Computed values

A surface Hf atom (bonded to 6 O, and to S of the adsorbate; 1.0 Å below the adsorbate-free surface's top heavy atom) beside reacted EtSH (split into C2H5S (on Hf) and H (on O)) on bare (001) surface of monoclinic HfO₂ (adsorbate coverage of 0.95 per nm²) was studied in r²SCAN on r²SCAN+rVV10 geometries (remark: the surface is metastable, as it has a lower form; other products may be lower), where its Bader charge of Hf (ground state) equals 2.56 e and its Bader charge of Hf (with the core hole, counting its charge) equals 2.64 e.